1. SrCuSi3 (I4mm), In substituting for Si (5-fold site), 1 in 27: MACE-MPA-0 (machine-learned potential) energy of substitution 0.4 eV
2. chalcopyrite-type CuPN2, Bi(P), 1 in 8: DFT (PBEsol) energy of substitution 5.6 eV
3. Ta5WCN5 (Pm), S substituting for N (site 1 of 5), 1 in 10: PET-MAD-S 1.6 (machine-learned potential) energy of substitution 2.6 eV
4. Ti3SiGe2 (P63/mmc), Ta substituting for Ti (next to 6 Ge), 1 in 18: DFT (r2SCAN) energy of substitution 0.9 eV
5. V4Cr3Ir (#123), Hf(V), 1 in 16: DFT (LDA) (remark: doubtful: it includes the strain energy of another functional's geometry) energy of substitution 0.7 eV
6. FeB (Cmcm), Sb substituting for Fe, 1 in 12: DFT (LDA) (remark: doubtful: it includes the strain energy of another functional's geometry) energy of substitution 6.3 eV
7. LaAl4 (Immm), Y substituting for La, 1 in 5: hybrid DFT (HSE06) energy of substitution 0.7 eV
8. Al7P2As3Sb2 (#160), C(P) (site 2 of 2), 1 in 8: DFT (PBEsol) energy of substitution 2.1 eV
9. Zn3S2Se (#156), Cl(Se), 1 in 4: DFT (LDA) (remark: doubtful: it includes the strain energy of another functional's geometry) energy of substitution 1.2 eV
10. MgGeP2 (#122), Pt(Mg), 1 in 8: hybrid DFT (HSE06) (remark: doubtful: it includes the strain energy of another functional's geometry) energy of substitution 1.1 eV
11. Ti6MoFe (#139), W(Mo), 1 in 4: hybrid DFT (HSE06) (remark: doubtful: it includes the strain energy of another functional's geometry) energy of substitution 0.6 eV
12. ZrIBr2 (#40), Te(I), 1 in 8: TM (remark: doubtful: it includes the strain energy of another functional's geometry) energy of substitution 0.4 eV
13. Sn6CGe5 (#1), P(Ge) (site 5 of 5), 1 in 10: AM05 (remark: doubtful: it includes the strain energy of another functional's geometry) energy of substitution 0.1 eV
14. chalcopyrite GaCuS2, B at the Cu position, 1 in 8: DFT (PBEsol) energy of substitution 3.2 eV
15. Mg3VRh4 (R-3m), Cu substituting for Rh (next to 7 Mg, 6 Rh and 1 V), 1 in 16: DFT (PBEsol) energy of substitution 0.9 eV
16. Co2AgCu (#139), Au(Cu), 1 in 9: vdW-DF-cx (remark: doubtful: it includes the strain energy of another functional's geometry) energy of substitution 0.2 eV
17. ZrSn2S2Se4 (#156), Bi(Sn) (next to 3 S and 3 Se), 1 in 8: PET-OMat-S+D3(BJ) (machine-learned potential) energy of substitution 1.0 eV
18. BaCu2SnS4 (P3121), Se substituting for S (site 1 of 2), 1 in 12: MACE-MPA-0 (machine-learned potential) energy of substitution 0.1 eV
19. MgSc2GeO6 (#146), Zr(Sc) (site 1 of 2), 1 in 14: DFT (PBEsol) energy of substitution 2.1 eV
20. Hf3Zr2Ge3 (#193), In(Ge), 1 in 12: OFR2 (remark: doubtful: it includes the strain energy of another functional's geometry) energy of substitution 1.6 eV
21. Hf2Nb2S5Te3 (Pm), Bi substituting for Te (site 3 of 3), 1 in 6: HSE06+D3(BJ) energy of substitution 1.3 eV
22. MgCd3Zn4O8 (#6), Hg(Cd) (site 3 of 3), 1 in 6: r2SCAN+SOC (remark: doubtful: it includes the strain energy of another functional's geometry) energy of substitution 1.9 eV
23. Pd7Sn (Fm-3m), As substituting for Sn, 1 in 4: BEEF-vdW energy of substitution 1.0 eV
24. Hf2As (P31m), Sb substituting for As (site 1 of 2), 1 in 9: optB88-vdW (remark: doubtful: it includes the strain energy of another functional's geometry) energy of substitution 1.7 eV